DFT results

Zr2TaS6, neutral vacancy on the sulfur sublattice (next to 2 Ta and 1 Zr) in a sheet, 27-atom supercell, referenced to the pure elements by r²SCAN => energy of formation 2.63 eV
cubic Fr4ClBr3 (space group #221), neutral bromine interstitial, 32-atom supercell, referenced to the pure elements by PBEsol => energy of formation 1.07 eV
tetragonal Ba2Au2Al6Si3 (space group #107), neutral vacancy on the aluminum sublattice (4-fold site), 26-atom supercell, referenced to the pure elements by r²SCAN+SOC (remark: doubtful: it includes the strain energy of another functional's geometry) => energy of formation 0.38 eV
YSc4 (space group I4/mmm), neutral Y-on-Sc antisite (next to 12 Sc), 25-atom cell, Y-rich by PBEsol => energy of formation 0.12 eV
hexagonal Mo2Ru3Co3 (space group #187), neutral vacancy on the molybdenum sublattice (site 1 of 2), 24-atom supercell, referenced to the pure elements by LDA (remark: doubtful: it includes the strain energy of another functional's geometry) => energy of formation 4.45 eV
tetragonal La4PtZn3 (space group #123), neutral lanthanum on the zinc site (14-fold site), 32-atom supercell, referenced to the pure elements by PBEsol => energy of formation 0.97 eV
trigonal Nb5MoC3N3 (space group #156), neutral vacancy on the niobium sublattice (site 1 of 5), 48-atom supercell, referenced to the pure elements by r²SCAN => energy of formation 3.14 eV
orthorhombic Ca5Zn2Sb (space group #69), neutral vacancy on the zinc sublattice (site 1 of 2), 32-atom supercell, referenced to the pure elements by PBEsol => energy of formation 0.78 eV